With r2SCAN, we obtain for Sc6CoGa5 (Cmmm) a Sc 3d partial density of states at the Fermi level per eV per Sc atom of 0.68, a Co 3d partial density of states at the Fermi level per eV per Co atom of 0.19, a Ga 4s partial density of states at the Fermi level per eV per Ga atom of 0.020 and a Ga 4p partial density of states at the Fermi level per eV per Ga atom of 0.15. Calculations on Zn2Ga3Al (Cmmm) with r2SCAN yield a Zn 3d partial density of states at the Fermi level per eV per Zn atom of 0.013, a Ga 4s partial density of states at the Fermi level per eV per Ga atom of 0.14, a Ga 4p partial density of states at the Fermi level per eV per Ga atom of 0.29 and an Al 3p partial density of states at the Fermi level per eV per Al atom of 0.38. With r2SCAN, we obtain for TiFe2Zn (P4/mmm) a Ti 3d partial density of states at the Fermi level per eV per Ti atom of 0.59, a Fe 3d partial density of states at the Fermi level per eV per Fe atom of 0.56 and a Zn 3d partial density of states at the Fermi level per eV per Zn atom of 0.020. Calculations on Y4GeTe3 (I4/mmm) with r2SCAN+rVV10 yield an Y 4d partial density of states at the Fermi level per eV per Y atom of 0.62, a Ge 4s partial density of states at the Fermi level per eV per Ge atom of 0.003, a Ge 4p partial density of states at the Fermi level per eV per Ge atom of 0.11, a Te 5s partial density of states at the Fermi level per eV per Te atom of 0.005 and a Te 5p partial density of states at the Fermi level per eV per Te atom of 0.058. With r2SCAN+rVV10, we obtain for Y6GeTe2Se3 (C2/m) an Y 4d partial density of states at the Fermi level per eV per Y atom of 0.65, a Ge 4s partial density of states at the Fermi level per eV per Ge atom of 0.004, a Ge 4p partial density of states at the Fermi level per eV per Ge atom of 0.085, a Te 5s partial density of states at the Fermi level per eV per Te atom of 0.003, a Te 5p partial density of states at the Fermi level per eV per Te atom of 0.074 and a Se 4p partial density of states at the Fermi level per eV per Se atom of 0.055. With r2SCAN, we obtain for intermetallic ZrNb2Mo2 (Cmcm, No. 63) a Zr 4d partial density of states at the Fermi level per eV per Zr atom of 0.84, a Nb 4d partial density of states at the Fermi level per eV per Nb atom of 0.82 and a Mo 4d partial density of states at the Fermi level per eV per Mo atom of 1.05. Calculations on intermetallic Pd2Pt5In (Pbam, No. 55) with r2SCAN yield a Pd 4d partial density of states at the Fermi level per eV per Pd atom of 1.24, a Pt 5d partial density of states at the Fermi level per eV per Pt atom of 1.21, an In 5s partial density of states at the Fermi level per eV per In atom of 0.062 and an In 5p partial density of states at the Fermi level per eV per In atom of 0.12. With r2SCAN, we obtain for Pd5PbSb (P4/mmm) a Pd 4d partial density of states at the Fermi level per eV per Pd atom of 0.27, a Pb 6s partial density of states at the Fermi level per eV per Pb atom of 0.043, a Pb 6p partial density of states at the Fermi level per eV per Pb atom of 0.58, a Sb 5s partial density of states at the Fermi level per eV per Sb atom of 0.10 and a Sb 5p partial density of states at the Fermi level per eV per Sb atom of 0.32. Calculations on Co6Al5Ge (cobalt aluminum germanide) (Cmmm, No. 65) with r2SCAN yield a Co 3d partial density of states at the Fermi level per eV per Co atom of 0.30, an Al 3p partial density of states at the Fermi level per eV per Al atom of 0.098, a Ge 4s partial density of states at the Fermi level per eV per Ge atom of 0.018 and a Ge 4p partial density of states at the Fermi level per eV per Ge atom of 0.11. With r2SCAN, we obtain for MgCu2-type BaPd2 a Ba 5d partial density of states at the Fermi level per eV per Ba atom of 0.23 and a Pd 4d partial density of states at the Fermi level per eV per Pd atom of 0.063. With r2SCAN, we obtain for intermetallic Zr2AuAl (P4/mmm, No. 123) a Zr 4d partial density of states at the Fermi level per eV per Zr atom of 1.30, an Au 5d partial density of states at the Fermi level per eV per Au atom of 0.11 and an Al 3p partial density of states at the Fermi level per eV per Al atom of 0.19. With r2SCAN, we obtain for intermetallic Hf2NbRu3 (P4/mmm, No. 123) a Hf 5d partial density of states at the Fermi level per eV per Hf atom of 0.17, a Nb 4d partial density of states at the Fermi level per eV per Nb atom of 0.98 and a Ru 4d partial density of states at the Fermi level per eV per Ru atom of 0.63. Calculations on intermetallic TiPd3Au4 (Immm, No. 71) with r2SCAN yield a Ti 3d partial density of states at the Fermi level per eV per Ti atom of 0.89, a Pd 4d partial density of states at the Fermi level per eV per Pd atom of 0.19 and an Au 5d partial density of states at the Fermi level per eV per Au atom of 0.089. Calculations on SmPd2Ga2 (I4/mmm) with r2SCAN yield a Sm 5d partial density of states at the Fermi level per eV per Sm atom of 0.98, a Pd 4d partial density of states at the Fermi level per eV per Pd atom of 0.44, a Ga 4s partial density of states at the Fermi level per eV per Ga atom of 0.043 and a Ga 4p partial density of states at the Fermi level per eV per Ga atom of 0.58. Calculations on intermetallic Ba3In2Ga2 (C2/m, No. 12) with r2SCAN yield a Ba 5d partial density of states at the Fermi level per eV per Ba atom of 0.50, an In 5s partial density of states at the Fermi level per eV per In atom of 0.025, an In 5p partial density of states at the Fermi level per eV per In atom of 0.61, a Ga 4s partial density of states at the Fermi level per eV per Ga atom of 0.010 and a Ga 4p partial density of states at the Fermi level per eV per Ga atom of 0.37. With r2SCAN, we obtain for TlNi2Se2 (thallium nickel selenide) (I4/mmm, No. 139) a Tl 6s partial density of states at the Fermi level per eV per Tl atom of 0.052, a Tl 6p partial density of states at the Fermi level per eV per Tl atom of 0.10, a Ni 3d partial density of states at the Fermi level per eV per Ni atom of 0.66 and a Se 4p partial density of states at the Fermi level per eV per Se atom of 0.46. Calculations on cerium diantimonide (Cmce, No. 64) with r2SCAN+rVV10 yield a Ce 5d partial density of states at the Fermi level per eV per Ce atom of 0.14, a Ce 4f partial density of states at the Fermi level per eV per Ce atom of 1.11, a Sb 5s partial density of states at the Fermi level per eV per Sb atom of 0.020 and a Sb 5p partial density of states at the Fermi level per eV per Sb atom of 0.19. Calculations on CaZn2Sn2 (P21/m) with r2SCAN yield a Ca 3d partial density of states at the Fermi level per eV per Ca atom of 0.13, a Zn 3d partial density of states at the Fermi level per eV per Zn atom of 0.005, a Sn 5s partial density of states at the Fermi level per eV per Sn atom of 0.029 and a Sn 5p partial density of states at the Fermi level per eV per Sn atom of 0.19. Calculations on YRuSi3 (I4mm) with r2SCAN yield an Y 4d partial density of states at the Fermi level per eV per Y atom of 0.32, a Ru 4d partial density of states at the Fermi level per eV per Ru atom of 0.47 and a Si 3p partial density of states at the Fermi level per eV per Si atom of 0.21. With r2SCAN, we obtain for intermetallic Sc3RhAg2 (Cmmm, No. 65) a Sc 3d partial density of states at the Fermi level per eV per Sc atom of 0.75, a Rh 4d partial density of states at the Fermi level per eV per Rh atom of 0.31 and an Ag 4d partial density of states at the Fermi level per eV per Ag atom of 0.075. Calculations on Zr3TiN (Pm-3m) with r2SCAN yield a Zr 4d partial density of states at the Fermi level per eV per Zr atom of 0.43, a Ti 3d partial density of states at the Fermi level per eV per Ti atom of 0.99 and a N 2p partial density of states at the Fermi level per eV per N atom of 0.026. With r2SCAN, we obtain for La2Cu2Si3 (Cmcm) a La 5d partial density of states at the Fermi level per eV per La atom of 0.27, a La 4f partial density of states at the Fermi level per eV per La atom of 0.054, a Cu 3d partial density of states at the Fermi level per eV per Cu atom of 0.052 and a Si 3p partial density of states at the Fermi level per eV per Si atom of 0.13. Calculations on intermetallic Gd3Mg3CuGa2 (P-62m, No. 189) with r2SCAN yield a Gd 5d partial density of states at the Fermi level per eV per Gd atom of 0.64, a Gd 4f partial density of states at the Fermi level per eV per Gd atom of 0.023, a Cu 3d partial density of states at the Fermi level per eV per Cu atom of 0.034, a Ga 4s partial density of states at the Fermi level per eV per Ga atom of 0.010 and a Ga 4p partial density of states at the Fermi level per eV per Ga atom of 0.41. With r2SCAN, we obtain for CrMnB2 (Amm2) a Cr 3d partial density of states at the Fermi level per eV per Cr atom of 0.70, a Mn 3d partial density of states at the Fermi level per eV per Mn atom of 0.36 and a B 2p partial density of states at the Fermi level per eV per B atom of 0.049. With r2SCAN, we obtain for intermetallic CaYAgSn (F-43m, No. 216) a Ca 3d partial density of states at the Fermi level per eV per Ca atom of 0.37, an Y 4d partial density of states at the Fermi level per eV per Y atom of 0.76, an Ag 4d partial density of states at the Fermi level per eV per Ag atom of 0.022, a Sn 5s partial density of states at the Fermi level per eV per Sn atom of 0.033 and a Sn 5p partial density of states at the Fermi level per eV per Sn atom of 0.11. Calculations on Ti2CN (R-3m) with r2SCAN yield a Ti 3d partial density of states at the Fermi level per eV per Ti atom of 0.54, a C 2p partial density of states at the Fermi level per eV per C atom of 0.099 and a N 2p partial density of states at the Fermi level per eV per N atom of 0.12. With r2SCAN, we obtain for YPd4Ge2 (P42/mnm) an Y 4d partial density of states at the Fermi level per eV per Y atom of 0.63, a Pd 4d partial density of states at the Fermi level per eV per Pd atom of 0.30, a Ge 4s partial density of states at the Fermi level per eV per Ge atom of 0.034 and a Ge 4p partial density of states at the Fermi level per eV per Ge atom of 0.50. With r2SCAN+rVV10, we obtain for intermetallic Ce3MnBi5 (P63/mcm, No. 193) a Ce 5d partial density of states at the Fermi level per eV per Ce atom of 0.28, a Ce 4f partial density of states at the Fermi level per eV per Ce atom of 0.83, a Mn 3d partial density of states at the Fermi level per eV per Mn atom of 0.21, a Bi 6s partial density of states at the Fermi level per eV per Bi atom of 0.016 and a Bi 6p partial density of states at the Fermi level per eV per Bi atom of 0.42. Calculations on Nb12In3Sb (niobium indium antimonide) (Pmmm, No. 47) with r2SCAN yield a Nb 4d partial density of states at the Fermi level per eV per Nb atom of 1.62, an In 5s partial density of states at the Fermi level per eV per In atom of 0.037, an In 5p partial density of states at the Fermi level per eV per In atom of 0.51, a Sb 5s partial density of states at the Fermi level per eV per Sb atom of 0.037 and a Sb 5p partial density of states at the Fermi level per eV per Sb atom of 0.24. Calculations on CuInTiSe3 (Cmcm) with r2SCAN yield a Cu 3d partial density of states at the Fermi level per eV per Cu atom of 0.029, an In 5s partial density of states at the Fermi level per eV per In atom of 0.018, an In 5p partial density of states at the Fermi level per eV per In atom of 0.008, a Ti 3d partial density of states at the Fermi level per eV per Ti atom of 0.32 and a Se 4p partial density of states at the Fermi level per eV per Se atom of 0.040. With r2SCAN+rVV10, we obtain for Ba8RhN2 (barium rhodium nitride) (C2/m, No. 12) a Ba 5d partial density of states at the Fermi level per eV per Ba atom of 0.38, a Rh 4d partial density of states at the Fermi level per eV per Rh atom of 0.083 and a N 2p partial density of states at the Fermi level per eV per N atom of 0.11. Calculations on intermetallic TiFeRuRh (F-43m, No. 216) with r2SCAN yield a Ti 3d partial density of states at the Fermi level per eV per Ti atom of 0.32, a Fe 3d partial density of states at the Fermi level per eV per Fe atom of 0.25, a Ru 4d partial density of states at the Fermi level per eV per Ru atom of 0.092 and a Rh 4d partial density of states at the Fermi level per eV per Rh atom of 0.091.